hafnium cobalt nickel silicide HfCoNiSi2 in I-4m2, Cu-on-Si substitution, site fraction 1/10 | GGA-PBEsol | DOS near EF (about ±0.4 eV): 0.652 states/eV per atom | largest local magnetic moment (spin contribution): 0.000 Bohr magnetons
gallium aluminum arsenide Ga2Al5As7 in P1, neutral vacancy on the As sublattice (site 2 of 4), 28-atom host supercell, chemical potentials taken from the elemental phases | GGA-PBE (remark: doubtful: it includes the strain energy of another functional's geometry) | E_f: 3.52 eV
lithium nitride hydride in I4_1/a, Si-on-N substitution, site fraction 1/10 | GGA-PBEsol | net μ_spin per cell: 1 Bohr magnetons | largest local magnetic moment (spin contribution): 0.210 Bohr magnetons
arsenopyrite iron arsenic sulfide, (010) surface plane, 14.0 Å thick layer | GGA-PBEsol (remark: doubtful) | average nearest-neighbor distance ⟨dNN⟩: 2.196 Å | geometric slab thickness excluding atomic radii: 12.72 Å | minimum nearest-neighbour distance: 2.070 Å
mercury zinc telluride Hg2ZnTe3 in Imm2 | Stillinger-Weber (force field) | atomic volume: 31.8 Å³/atom
orthorhombic germanium monosulfide in Pnma | LDA (remark: doubtful: it includes the strain energy of another functional's geometry) | E_form: -0.35 eV atom⁻¹ [experiment: formation enthalpy = -69 kJ/mol (orthorhombic)]
SnSi2O6 in C222 | GGA-PBEsol | density ρ: 3.058 g/cc | average nearest-neighbor distance ⟨dNN⟩: 1.661 Å | a-axis length: 5.240 Å | lattice parameter b: 9.542 Å | unit cell dimension c: 5.883 Å | mean bond length at the Si site for 4-fold coordination: 1.628 Å
hcp aluminum, (0001) surface plane, 9.4 Å thick layer | EAM (force field) | surface energy σ: 0.84 J m-2 [experiment: Al (Fm-3m): mean surface energy = 1.08 J/m² (solid at melting point)]
copper silver gallium selenide CuAgGa2Se4 in I-4, Pd-on-Cu substitution, site fraction 1/4 | GGA-PBEsol | net μ_spin per cell: 0.931 Bohr magnetons | largest local magnetic moment (spin contribution): 0.369 Bohr magnetons
TiCuAl4 intermetallic in P4/nmm, (100) surface plane, 8.1 Å thick layer | PET-OMAD-S (machine-learned potential) | surface energy σ: 0.72 J m-2
Rb2Cs2Se3S3 in Cm, (010) surface, 8.0 Å film | PET-MAD-S 1.6 (machine-learned potential) | surface energy σ: 0.24 J m-2
TaMo5 intermetallic in P4/mmm | GGA-PBEsol | atomic volume: 15.7 Å³/atom
Sb2SeTe2 in R3m, two-dimensional structure, 1 layer thick | PBE+D3(BJ) | average nearest-neighbor distance ⟨dNN⟩: 2.942 Å | thickness t measured between outermost atomic centres: 7.278 Å | a-axis length: 4.151 Å
ordered In0.75Al0.25Sb in Cm | SevenNet-l3i5+D3(BJ) (machine-learned potential) | modulus of rigidity (Hill average): 12.79 GPa | E_Hill: 34.99 GPa | νH: 0.367 | theoretical Vickers hardness (Hv, empirical model): 1.932 GPa | vL (polycrystal): 3.385 km/s | transverse acoustic velocity vT in polycrystalline form: 1.550 km/s
cubic SrF2 in Fm-3m, (311) surface, 10.6 Å film | WC | surface energy σ: 1.06 J m-2 [experiment: SrF2 (fluorite, Fm-3m): surface energy = 0.26 J/m² (controlled cleavage)]
Ga3AsSb2 in P3m1, S-on-Sb substitution (site 2 of 2), site fraction 1/8 | GGA-PBE (remark: doubtful: it includes the strain energy of another functional's geometry) | substitution energy: -0.17 eV
delafossite CuGaO2 in R-3m, (11-20) surface, 4.5 Å film | optB88-vdW (remark: doubtful: it includes the strain energy of another functional's geometry) | surface energy σ: 1.26 J m-2
scandium indium aluminum nitride ScInAlN3 in P3m1, C-on-N substitution (site 5 of 6), site fraction 1/24 | SevenNet-0+D3(BJ) (machine-learned potential) | substitution energy: 3.55 eV
Ti2Hf2C3N in R3m | PET-OMAD-S (machine-learned potential) | E_form: -1.22 eV atom⁻¹
molybdenum disulfide, P-on-S substitution in a sheet, site fraction 1/24 | r²SCAN | substitution energy: 2.09 eV
B2 AuMg | LDA | DOS near EF (about ±0.4 eV): 0.281 states/eV per atom
VIr3 in I4/mmm, (100) surface, 5.7 Å film | optB88-vdW | DOS near EF (about ±0.2 eV): 1.341 states/eV per atom
ordered Mg0.2Zn0.8O in I-4, neutral antisite Mg on the Zn sublattice, 30-atom host supercell, chemical potentials taken from the elemental phases | GGA-PBEsol | E_f: -2.42 eV
Ge2NBr in Pmn21 | LDA | atomic volume: 17.9 Å³/atom